r2SCAN+rVV10 run on alpha-cristobalite SiO2 (101) surface carrying 4.9 × 10¹⁴ single silanols/cm², band of the Si-O stretch of O bonded to B and Si (mixed with the B-Cl stretch of Cl bonded to B; one mode per cell) at the reacting site after the step O-SiMe3* + BCl3 → O-BCl2* + SiMe3Cl (earlier: SiMe3(NMe2) binds at O-H and loses NMe2 as HNMe2), in-plane cell area of 1.6 nm² (remark: not checked against measurements; the product may have lower forms) finished: I_IR per cell (E ⊥ surface) = 0.6 km/mol